First-principles data

We ran DFT (PBE) on ZnSnO3 (space group R3c) (+2% biaxial strain in the (0001) plane) and found that its strain energy is 8.872 meV atom⁻¹ and its ⟨σ∥⟩ (tension positive) is 6.149 GPa. When GeBi₄Te₇ (space group #164) (-3% (0001) biaxial strain) is calculated with GFN1-xTB (tight binding), the V/N is 28.3 Å³/atom. When NaCl-type cerium monoxide (-0.5% (111) biaxial strain) is calculated with DFT (PBEsol), the average Fermi velocity is 1.968 10⁵ m/s, the strain energy is 0.727 meV atom⁻¹ and the ⟨σ∥⟩ (tension positive) is -1.254 GPa. When D022 niobium trialuminide is calculated with DFT (PBE), the lowest optical phonon frequency at Γ (imaginary shown as negative) is 170.0 cm⁻¹. When CdZnSSe (space group #156) is calculated with MACE-MPA-0 (machine-learned potential), the lowest optical phonon frequency at Γ (imaginary shown as negative) is 44.75 cm⁻¹. We ran DFT (PBE) on TiNbN₂ (space group #12) and found that its mean density of states in a window of roughly ±0.4 eV centred on EF is 0.420 states/eV per atom. We ran DFT (PBEsol) on MnFePd₃Ni₃ (space group #38) (-1.5% (001) biaxial strain) and found that its first-shell Ni bond distance (max.) is 2.668 Å and its (001) out-of-plane strain is 1.746 %. When YNi₄B (space group #191) (+3.6% (101̄0) biaxial strain) is calculated with DFT (PBEsol), the mean density of states in a window of roughly ±0.4 eV centred on EF is 0.632 states/eV per atom, the strain energy is 29.00 meV atom⁻¹ and the ⟨σ∥⟩ (tension positive) is 10.48 GPa. We ran MEAM (force field) on CoFe₂Ni (space group #99) (remark: without LO-TO splitting) and found that its highest-frequency Γ mode without LO–TO splitting is 291 cm⁻¹. When zinc tin arsenide (space group #115) is calculated with PET-OMat-S (machine-learned potential) (remark: without LO-TO splitting), the highest-frequency Γ mode without LO–TO splitting is 222 cm⁻¹. We ran PBE0 on TiF₂Cl₂ (space group #65) (+0.5% (010) biaxial strain) and found that its calculated VBM–CBM gap is 3.34 eV. When a two-dimensional (2D) nanosheet of MoReSe₄ is calculated with DFT (PBEsol), the mean density of states in a window of roughly ±0.2 eV centred on EF is 0.438 states/eV per atom. When TiVFe₂ (space group #123) ([001] axis strained uniaxially by +3.6%) is calculated with LAK (remark: doubtful), the mean density of states in a window of roughly ±0.2 eV centred on EF is 0.611 states/eV per atom, the average Fermi velocity is 4.107 10⁵ m/s, the electron spin polarization in an energy window around EF is 20.05 % and the largest atomic spin magnetic moment is 2.023 μB. When WGeSn (space group #12) is calculated with MACE-MPA-0 (machine-learned potential), the bulk modulus is 165 GPa. When Sn2SSe (space group Pmm2) is calculated with PET-OMat-S (machine-learned potential) (remark: without LO-TO splitting), the highest-frequency Γ mode without LO–TO splitting is 137 cm⁻¹. We ran PET-OMAD-S+D3(BJ) (machine-learned potential) on Al₂SeS (space group #160) (+2.4% (0001) biaxial strain) and found that its V/N is 22.5 Å³/atom. When Hg₅Se₄Te (space group #119) is calculated with PET-MAD-S 1.6 (machine-learned potential) (remark: without LO-TO splitting), the highest-frequency Γ mode without LO–TO splitting is 161 cm⁻¹. We ran PET-OMAD-S (machine-learned potential) on InGa₃P₄ (space group #160) (+2.4% (112̄0) biaxial strain) and found that its V/N is 22.1 Å³/atom. When Hg₂CdSeTe₂ (space group #119) is calculated with DFT (PBEsol), the ΔEf is -0.23 eV atom⁻¹. When Ga₂S₂Se (space group #164) is calculated with r2SCAN+rVV10, the mean density of states in a window of roughly ±0.2 eV centred on EF is 0.317 states/eV per atom. We ran DFT (PBEsol) on SnSi₄Ge₅ (space group #44) (+1% (001) biaxial strain) and found that its strain energy is 1.601 meV atom⁻¹ and its ⟨σ∥⟩ (tension positive) is 1.249 GPa. We ran rigid-ion Morse (force field) on MgZnO2 (space group R-3m) (+2.4% uniaxial strain along [0001]) and found that its strain energy is 4.717 meV atom⁻¹ and its uniaxial normal stress (compression negative) is 6.861 GPa. We ran DFT (PBEsol) on GeSi₃O₈ (space group #143) (pressurized to 3 GPa) and found that its V/N is 15.1 Å³/atom. When hafnium nitride (space group #194) is calculated with DFT (PBE), the N(EF) is 0.284 states/eV per atom.